Computed values

| compound | symmetry | case | functional | remark | formation enthalpy [eV] |
|---|---|---|---|---|---|
| Y4LaSe5 | R-3m, #166 | neutral native Se interstitial (Se_i), supercell size: 30 atoms, reference: pure elements | MACE-MPA-0 (machine-learned potential) | - | 0.9 |
| AlCo2Ge | P4/mmm, #123 | neutral antisite Al on the Co sublattice (Al_Co), supercell size: 32 atoms, reference: pure elements | r2SCAN+rVV10 | - | 1.8 |
| Al2NP | P3m1, #156 | neutral vacant N site (Va_N) (site 2 of 2), supercell size: 32 atoms, reference: pure elements | DFT-PBEsol | doubtful | 3.9 |
| NbOBr3 | P-42_1m, #113 | neutral vacant Br site (Va_Br) (1-fold site), supercell size: 40 atoms, reference: pure elements | r2SCAN+D3(BJ) | - | 2.3 |
| Ru2PtAl3 | Cmmm | neutral Al vacancy (14-fold site), 24-atom cell, from the pure elements | SOGGA | doubtful: it includes the strain energy of another functional's geometry | 4.8 |
| BiSn2Pt9 | P4/mmm, #123 | neutral vacant Pt site (Va_Pt) (site 3 of 4), supercell size: 24 atoms, reference: pure elements | DFT-PBEsol | - | 0.7 |
| AuLaS2 | Pbcm, #57 | neutral vacant La site (Va_La), supercell size: 32 atoms, reference: pure elements | DFT-PBEsol | - | 7.8 |
| NiPdPtFe | Amm2, #38 | neutral antisite Pt on the Ni sublattice (Pt_Ni) (site 1 of 2), supercell size: 32 atoms, reference: pure elements | BEEF-vdW | doubtful: it includes the strain energy of another functional's geometry | 0.1 |
| RuAgCuO4 | Imma | neutral Ag vacancy, 28-atom cell, from the pure elements | PET-OMat-S (machine-learned potential) | - | 0.5 |
| Ga4AgAu3Ba2 | P-4m2, #115 | neutral antisite Ga on the Au sublattice (Ga_Au) (5-fold site), supercell size: 30 atoms, reference: pure elements | DFT-PBEsol | - | 0.3 |
| Pd4Sr3Sb4 | Pmmm, #47 | neutral antisite Sr on the Sb sublattice (Sr_Sb) (3-fold site), supercell size: 33 atoms, reference: pure elements | DFT-PBEsol | - | 1.6 |
| NiTiBaAs2 | I-4m2, #119 | neutral vacant As site (Va_As), supercell size: 25 atoms, reference: pure elements | hybrid DFT (HSE06) | doubtful: it includes the strain energy of another functional's geometry | 4.1 |
| CoTeS2 | R-3m | neutral Co vacancy, 28-atom cell, from the pure elements | DFT (LDA) | doubtful: it includes the strain energy of another functional's geometry | 2.0 |
| SnHfS2Te2 | P3m1, #156 | neutral antisite Te on the Sn sublattice (Te_Sn) (next to 6 Te), supercell size: 36 atoms, reference: pure elements | r2SCAN+D3(BJ) | doubtful: it includes the strain energy of another functional's geometry | 0.8 |
| Ge2SSe | P3m1 | neutral Se vacancy (site 3 of 3), 48-atom cell, from the pure elements | hybrid DFT (HSE06) | doubtful: it includes the strain energy of another functional's geometry | 2.0 |
| Ni8LaCa3 | R3m, #160 | neutral vacant Ni site (Va_Ni) (site 1 of 4), supercell size: 36 atoms, reference: pure elements | DFT-PBEsol | - | 1.5 |